compound; space group; system; functional; ionization energy [eV]
CoITe; C2/m, monoclinic; 2D sheet, 2 layers thick; HSE; 5.41
CrLaN4Y(100) slab; P21/m, monoclinic; t_film = 10.5 Å; r²SCAN; 5.35
BiSbTe3; -; 2D sheet; r²SCAN; 5.35
Cu2Se3Si(100) slab; Imm2, orthorhombic; t_film = 11.7 Å; r2SCAN+D3(BJ)-ATM; 5.18
vacancy-ordered double perovskite Cs2HfBr6; Fm-3m; (111) surface, 12.4 Å film; rMS-RPBEl; 6.31
KNa2Sb; Fm-3m; (110) surface, 5.4 Å film; HISS; 2.84
Ba2HfSe4(100) slab; I4/mmm, tetragonal; t_film = 12.8 Å; HISS; 5.11
CaPZn(001) slab; C2/m, monoclinic; t_film = 12.5 Å; r²SCAN; 3.01